Simulation summary

formula; space group; system; theory; distance from the C atom to its nearest neighbour, P (charge +1) [Å]; displacement of the C atom from the lattice site (charge +1) [Å]; distance from the C atom to its nearest neighbour, P (charge 0) [Å]; displacement of the C atom from the lattice site (charge 0) [Å]; distance from the C atom to its nearest neighbour, P (charge -1) [Å]; displacement of the C atom from the lattice site (charge -1) [Å]
zinc-blende gallium phosphide; F4̄3m, No. 216; C at the Ga position (CGa); r2SCAN; 2.00; 0.02; 1.87; 0.43; 1.82; 0.87